DFT results

| Compound | Symmetry | System | Theory | Remark | Result |
|---|---|---|---|---|---|
| amorphous oxide of In and Zn in the atomic ratio 1:2 | - | Zn atom (bonded to 5 O at 1.94 to 2.32 Å), melt-quench model no. 5, without defects | LAK on r2SCAN geometries | such values missed their lab check; a learned potential made the glass | ⁶⁷Zn quadrupole coupling constant (C_Q) 27.8 MHz |
| Ni(dmap)2 adsorbed on Al/Ni-terminated NiAl(110) precovered with 12.2 Al per nm² | - | 1.64 nm² cell, dmap: 1-dimethylamino-2-propoxide | rev-vdW-DF2 | - | Bader net charge Q_ads -0.95 e; ΔΦ (after minus before adsorption) -1.51 eV |
| pristine (010) facet of Pnma NiSi (smallest lattice constant b) | - | surface Ni atom (bonded to 6 Si, and to W of the adsorbate; 1.3 Å below the adsorbate-free surface's top heavy atom) beside intact adsorbed WCl5, at a coverage of 0.89/nm² | RPBE ΔSCF on r2SCAN+rVV10 geometries | its lab check passed, but had no case like this; the thin slab distorts; the surface is metastable, as it has a lower form; at best metastable, as a reacted form is lower | EB(Ni 2p3/2) − EB(substrate Ni 2p3/2) -0.40 eV |
| baddeleyite (zirconium oxide) | - | H–Sc complex (H_i–Sc_Zr), ground-state structure at each charge state q | DD-r2SCAN | the pair may not be bound; not checked against measurements | minimum principal component of the elastic dipole tensor, charge state -2, Fermi level at the valence band maximum (positive for expansion) -2.2 eV; intermediate principal double-force moment of the defect (elastic dipole, positive = expansive), charge -2, Fermi level at the top of the valence band 2.8 eV; maximum principal elastic dipole, charge -2, EF − E_VBM = 0 (positive for expansion) 13.0 eV |
| the aqueous cleavage of the Si-Ge bond of Si(OH)3-GeH3 (a cluster model of SiGe) by F⁻ with NH4⁺ | - | 3 further explicit waters, etchant at 1 mol/L, its parts already together, associative path | ωB97M-V/SMD//B3LYP-D4 | this method missed its lab check | Gibbs free energy of the product complex relative to the separated reactants at 25 °C -77.9 kJ mol⁻¹ |
| tetragonal strontium titanium oxide | - | Mn dopant on a Ti site (Mn_Ti), charge 0, spin 3/2, about C1 symmetry, nucleus: O with 1 Mn at 1.86 Å, 1 Ti at 2.07 Å and 4 Sr at 2.68 to 2.76 Å, 1.86 Å from the atom with the most spin, mean of 2 alike | r2SCAN on HSE06 geometries | some of the distortion may be the host's own; its structure isn't quite that of the measured centre | ¹⁷O nuclear quadrupole coupling e²Qq/h -4.86 MHz; site spin magnetisation (Voronoi-cell integration) 0.049 electrons |
| clean anatase TiO2(101) | - | C atom (bonded to N and 2 C; C-N 1.35 Å, C-C 1.40 to 1.41 Å) of intact adsorbed benzotriazole, at a coverage of 0.86/nm² | HSE06 ΔSCF on r2SCAN+rVV10 geometries | not checked against measurements | core-level C 1s binding-energy shift (relative to C bonded to N and 2 C in gaseous benzotriazole, 1.36, 1.39 and 1.41 Å from its heavy neighbours) -0.25 eV |
| bare monoclinic HfO2(001) | - | surface O atom (bonded to 2 Hf, and to C of the adsorbate; level with the adsorbate-free surface's top heavy atom) beside intact adsorbed hexafluorobutadiene, coverage 0.95 per nm² | r2SCAN ΔSCF on r2SCAN+rVV10 geometries | its lab check passed, but had no case like this; the surface is metastable, as it has a lower form; at best metastable, as a reacted form is lower; a bond of the surface opens | BE(O 1s) relative to E_vac of the surface prior to adsorption (single-line experimental calibration) 538.27 eV; EB(O 1s) − EB(substrate O 1s) 2.22 eV; ΔBE_initial(O 1s) vs. substrate peak 1.22 eV; ΔBE_final(O 1s) vs. substrate peak 1.00 eV |
| 4H-carborundum | - | Ti–Si complex (Ti_Si–Si_C), 4H polytype, charge +1, spin 1/2, on the quasi-cubic site of C and the quasi-cubic site of Si, about C3v symmetry, nucleus: C with 4 Si at 1.88 to 1.89 Å, 3.31 Å from the atom with the most spin, mean of 3 alike | DFT-HSE06 | - | ¹³C Fermi contact term a 7.86 MHz; axial component b of the carbon-13 hyperfine tensor (A∥ = a + 2b) 2.82 MHz; site spin magnetisation (Voronoi-cell integration) 0.026 electrons; atomic s spin population ρs (PAW sphere) 0.002 electrons; p contribution to the site's PAW-sphere spin magnetisation 0.015 electrons |
| Ge(100)-(2×1):H with one H per dimer atom | - | etch step (*Ge)2(*GeH)Ge• + CCl4(g) → (*Ge)2(*GeH)GeCl + CCl3(g) (the dangling bond taking Cl from CCl4), 1.28 nm² surface cell | r2SCAN+rVV10 | - | outward dipole moment of the cell at the TS relative to the unreacted surface -0.11 e Å; Hirshfeld charge of the reacting Ge in the TS 0.03 e; Hirshfeld charge of the reacting C in the TS 0.09 e; Hirshfeld charge of the reacting Cl in the TS -0.07 e; Δμ per cell along the outward normal (final minus initial surface, any gaseous product removed) -0.20 e Å |
| reaction Ru(Me-amd)2(CO)2* → Ru(Me-amd)2(CO)* + CO* on Al-terminated RuAl(100) precovered with 14.9 Al per nm² | - | 1.61 nm² cell, Me-amd: N,N'-dimethylacetamidinate | optB88-vdW//rev-vdW-DF2 | the same calculation in rev-vdW-DF2 missed its lab check on clean surfaces' barriers; the surface itself rearranges; the saddle has no imaginary mode on a rigid slab; the layer is metastable; an earlier saddle may be higher | Ea from the adsorbed reactant 0.71 eV |
| isolated W adatom on Au(111) under 3% biaxial compressive strain | - | - | transition-state theory on PBEsol with r2SCAN+rVV10's prefactor | not checked against measurements; the adatom is metastable, as it's lower once it enters or rearranges the surface; only a scale, as the barrier is under 3 kT | rate constant k_hop(100 °C) per path, easiest direction 1e+11 s⁻¹; rate constant k_hop(250 °C) per path, easiest direction 2.3e+11 s⁻¹; rate constant k_hop(400 °C) per path, easiest direction 3.6e+11 s⁻¹ |
| wurtzite aluminium nitride | - | Si–Ge complex (Si_Al–Ge_Al), charge +1, spin 1/2, about Cs symmetry, nucleus: Ge with 4 N at 1.93 to 2.24 Å, part of the defect and with the most spin | PBEsol on HSE06 geometries | this charge is never the stable one; the isotropic part lacks core polarization | ⁷³Ge isotropic HF parameter a -654 MHz; ⁷³Ge axial hyperfine parameter b (defined by A∥ = a + 2b) -6.89 MHz |
| NbAs | I41md | free-standing 0.68 nm thick (112) film, 6 atomic layers, unlike faces with the top one Nb-terminated, with 3.2 Cl atoms/nm² adsorbed in an ordered layer on the top face, 300 K, current along [1-10] | PBEsol on rescaled r2SCAN geometries | not checked against measurements; functionals differ widely on its moments | ballistic-limit G/W 2.72 G₀/nm; area-normalized ballistic conductance 0.312 ×10¹⁵ S/m²; ballistic conductance per area normalized to the bulk value 5.08; (σ/τ)/(σ/τ)_bulk at equal constant τ 1.76; majority-spin ballistic conductance fraction G_maj/(G_maj + G_min) 61 %; G_bal/G_bal,clean along the same crystal direction 0.764 |
| Ir(111), with a quarter layer of O in fcc hollows (2×2) | - | surface Ir atom (bonded to 9 Ir, and to Si of the adsorbate; 1.2 Å below the adsorbate-free surface's top heavy atom) beside intact adsorbed SiCl2, coverage 0.98 per nm² | r2SCAN+rVV10 | a bond of the surface opens | smallest bonded Ir–Ir distance 2.65 Å; longest Ir–Ir bond 2.77 Å; surface–adsorbate Ir–Si bond length 2.32 Å |
| Co(Me-amd)2 adsorbed on Co/Si-terminated CoSi2(110) | - | Me-amd: N,N'-dimethylacetamidinate | detailed balance with unit sticking on rev-vdW-DF2 | this method missed its lab check on binding energies | base-10 logarithm of the desorption rate constant in s⁻¹ at 200 °C -11.8; base-10 logarithm of the desorption rate constant in s⁻¹ at 300 °C -5.4; base-10 logarithm of the desorption rate constant in s⁻¹ at 400 °C -1.0 |